## PbTm2Se4 [I-42d]
r2SCAN+rVV10 results
density: 8.42 g/cm³
decomposition energy ΔEd (compound minus competing phases): 102 meV per atom
lab value: PbTm2Se4 (orthorhombic, Pnma): density 7.594 g/cm³ (calculated from X-ray cell)